Calculated properties

## amorphous gallium-zinc oxide (1:2 Ga:Zn), Zn atom (bonded to 4 O at 1.91 to 2.04 Å), pristine, quenched model 3
r2SCAN with semicore states results
remark: such values missed their lab check; a learned potential made the glass
quadrupole coupling C_Q of ⁶⁷Zn: 15.6 MHz

## intermediate of the gas-phase ligand exchange Al(C2H5)2(CH3) + Al(CH3)3 → Al(C2H5)(CH3)2 + Al(C2H5)(CH3)2, spin singlet, original and newly formed bonds coexisting
PBE0-D3(BJ)//ωB97X-D3(BJ) results
remark: not checked against measurements
enthalpy at 298 K relative to the separated reactants: -97.6 kJ/mol